First-principles data

Calculations on CrFeO8P2 (P21/m) with r²SCAN+U yield a mass per unit volume of 3.73 g/cm3 and a formation energy with respect to competing phases of 17 meV atom⁻¹.

Calculations on Ca2CuSi (Amm2) with r2SCAN yield a mass per unit volume of 2.96 g/cm3, a formation energy with respect to competing phases of 61 meV atom⁻¹, a cohesive energy of the solid of 3.54 eV per atom and a DOS at EF of 0.47 per eV per atom.

With r²SCAN+rVV10, we obtain for Ca4GaSn3 (Pmm2) a mass per unit volume of 4.20 g/cm3, a formation energy with respect to competing phases of 10 meV atom⁻¹, a cohesive energy of the solid of 3.52 eV per atom and a DOS at EF of 0.25 per eV per atom.

With r2SCAN, we obtain for BeZnSn2Sb4 (I-4) a mass per unit volume of 5.56 g/cm3, a formation energy with respect to competing phases of 4 meV atom⁻¹ and a cohesive energy of the solid of 2.82 eV per atom.

In experiments on Nd2O2S (P-3m1), the density is 6.46 g/cm³ (293 K). With r²SCAN+rVV10, we obtain for Nd2O2S (P-3m1) a mass per unit volume of 6.33 g/cm3 and a formation energy with respect to competing phases of -128 meV atom⁻¹.

With r2SCAN, we obtain for HgMoO4 (P2/c) a mass per unit volume of 7.66 g/cm3 and a cohesive energy of the solid of 4.45 eV per atom.

Calculations on Fe2NZr4 (Fd-3m) with r2SCAN yield a mass per unit volume of 7.08 g/cm3, a formation energy with respect to competing phases of 55 meV atom⁻¹, a cohesive energy of the solid of 5.89 eV per atom and a DOS at EF of 0.72 per eV per atom.

With r²SCAN+U, we obtain for LaCrAsO6 (Cc) a mass per unit volume of 5.40 g/cm3 and a formation energy with respect to competing phases of 80 meV atom⁻¹.